Zr3NbN3 [Cmcm], (001)-oriented surface, 6.9 Å thick; PBEsol; work function 3.0 eV
Y6Rh5Ga [Immm]; PBEsol; energy of formation -0.8 eV/atom
NiAlSn [F-43m], neutral missing Sn atom (VSn), 24-site supercell; r2SCAN; density of states within about 0.4 eV of the Fermi level 0.386 states/eV per atom
Cs2AgCuO4 [Amm2], (010)-oriented surface, 7.8 Å thick; PBEsol; electron affinity 3.2 eV
ScNiGa2 [Cmcm], (001)-oriented surface, 12.8 Å thick; HSE06; theoretical band gap 0.0 eV
Li2PtF6 [P42/mnm], neutral Pt vacancy, 36-atom cell, from the pure elements; PBEsol (remark: doubtful: the cell, or its vacuum, may be too small for this result); defect formation energy 9.9 eV
Ag8Sn [I4/mmm]; vdW-DF2; energy of formation 0.0 eV/atom
UFeGa [P-62m]; r2SCAN (remark: doubtful); energy of formation -0.2 eV/atom